Computed values

formula; symmetry; case; functional; computed minimum direct band gap [eV]
Bi2S3; -; freestanding sheet, at the lattice parameters of Bi2Se3; PBEsol; 1.289
Ge4SSe3; Pm; biaxially strained by -2% in the (001) plane; GLLB-SC; 1.160
ZrHfO4; P-4m2; at 4 GPa; revPBE; 4.435
ZrGeO4; P-4m2; -; HSE06; 2.631
Sc3Ga2N5; I4/mmm; +2.4% biaxial strain in the (001) plane; HSE06; 1.572
TiZrPb2O6; Cm; -; PBEsol; 2.793
MgS; F-43m; -; GW (G0W0 from LDA); 5.046
Al2YLaO6; R32; biaxially strained by +1% in the (0001) plane; HSE06@PBE; 6.752